Calculations on RbGa3C5 in Amm2 with PBEsol yield an E_form of 0.77 eV/atom.
Calculations on Cu2ScAlO4 in P2/m with SevenNet-0 (machine-learned potential) yield an E_form of -2.22 eV/atom.
With MACE-MPA-0 (machine-learned potential), we obtain for tetragonal PbTiO3 an E_form of -2.48 eV/atom. In experiments on it, the formation enthalpy is -286.5 kcal/mol, or -2.485 eV/atom (distorted CaTiO3 type, 298 K).
With revPBE, we obtain for In3Ag5Se4 in Cm (remark: doubtful: it includes the strain energy of another functional's geometry) an E_form of -0.03 eV/atom.
With PBE+U, we obtain for Mg3Ni2O6 in R-3c an E_form of -1.94 eV/atom.
With LDA, we obtain for V4Co7Ge6 in Im-3m an E_form of -0.30 eV/atom.
Calculations on La3ScO6 in R3 with r2SCAN (remark: doubtful: it includes the strain energy of another functional's geometry) yield an E_form of -3.72 eV/atom.
With PBEsol, we obtain for SnGa in P63mc an E_form of 0.16 eV/atom.